DFT results

Within r2SCAN meta-GGA, a single layer of SnS-type SnS (in a form that is relaxed from a start with the two planes slid opposite ways, and the metals close together between the chalcogens, on the polar form's lattice) (remark: not checked against measurements) is found to have an energy relative to the polar form of 322.27 meV per 4-atom cell.

Within DFT-LDA, monolayer PbGeS2 in the SnS structure, Ge and S on top, Pb and S at the bottom (in a form with the polar displacement along the diagonal, on its own relaxed lattice) (remark: not checked against measurements) is found to have an energy relative to the polar form of 16.64 meV per 4-atom cell.

Within r²SCAN+rVV10, an SnS-type monolayer of SnGeS2 (Ge and S above, Sn and S below) (in a form with the polar displacement turned along the zigzag axis, on the polar form's lattice) (remark: not checked against measurements) is found to have an energy relative to the polar form of 457.18 meV per 4-atom cell.

a SnS-type PbSnSSe monolayer with Sn and Se on top and Pb and S on the bottom (in a form with no polar shift, on the polar form's lattice) was studied in DFT-LDA (remark: not checked against measurements; it has no polar well), where its energy relative to the polar form equals 0.01 meV per 4-atom cell.

monolayer SnSiSe2 in the SnS structure, Si and Se on top, Sn and Se at the bottom (in a form with the polar displacement along the diagonal, on its own relaxed lattice) was studied in r2SCAN meta-GGA (remark: not checked against measurements; the gap closes away from the polar form, so it's sensitive to the k-mesh), where its energy relative to the polar form equals 131.35 meV per 4-atom cell.

a SnS-type PbSnSeTe monolayer with Sn and Se on top and Pb and Te on the bottom (in a form that is relaxed from a start with the two planes slid opposite ways, and the metals close together between the chalcogens, on the polar form's lattice) was studied in r²SCAN+rVV10 (remark: not checked against measurements), where its energy relative to the polar form equals 256.89 meV per 4-atom cell.

monolayer PbSnS2 in the SnS structure, Sn and S on top, Pb and S at the bottom (in a form with no polar shift, on its own relaxed lattice) was studied in r²SCAN+rVV10 (remark: not checked against measurements), where its energy relative to the polar form equals 22.70 meV per 4-atom cell.

an SnS-type monolayer of Pb2STe (Pb and S above, Pb and Te below) (in a form with no polar shift, on the polar form's lattice) was studied in DFT-LDA (remark: not checked against measurements), where its energy relative to the polar form equals 37.12 meV per 4-atom cell.

monolayer SnSiS2 in the SnS structure, Si and S on top, Sn and S at the bottom (in a form with no polar shift, on its own relaxed lattice) was studied in DFT (PBEsol) (remark: not checked against measurements; the gap closes away from the polar form, so it's sensitive to the k-mesh), where its energy relative to the polar form equals 160.22 meV per 4-atom cell.

monolayer SnSiTe2 in the SnS structure, Si and Te on top, Sn and Te at the bottom (in a form with the polar displacement turned along the zigzag axis, on the polar form's lattice) was studied in r2SCAN meta-GGA (remark: not checked against measurements; the gap closes away from the polar form, so it's sensitive to the k-mesh), where its energy relative to the polar form equals 339.83 meV per 4-atom cell.

an SnS-type monolayer of Sn2STe (Sn and S above, Sn and Te below) (second-lowest form kept from a search in a 2×2 cell, on the polar form's lattice, space group Cmm2) was studied in r²SCAN+rVV10 (remark: not checked against measurements; the gap closes away from the polar form, so it's sensitive to the k-mesh; only roughly relaxed, and may have returned to the polar or another known form), where its energy relative to the polar form equals 31.00 meV per 4-atom cell.